Simulation summary

compound  symmetry  method  result
AlBi2Se4Br  C2/m, #12  r²SCAN+rVV10  effective electron mass in the b direction 0.20 m_e; electron effective mass m_e* at 13° from a 0.35 m_e; electron effective mass at 13° from c* 0.58 m_e
NiFe4Nb  F-43m, #216  r2SCAN  volume-specific absorption cross-section σ_abs/V of a small sphere in H₂O (400–700 nm) 13 μm²/μm³; volume-specific absorption cross-section σ_abs/V of a small sphere in H₂O (700–1350 nm) 3.4 μm²/μm³
Ni6CrMg  P4/mmm, #123  r2SCAN  Cr 3d projected DOS at the Fermi level (states/eV per Cr atom) 1.09; Ni 3d projected DOS at the Fermi level (states/eV per Ni atom) 1.04
C4H12Br4Se2Te  P21/c, #14  r²SCAN+rVV10  theoretical energy band gap 1.79 eV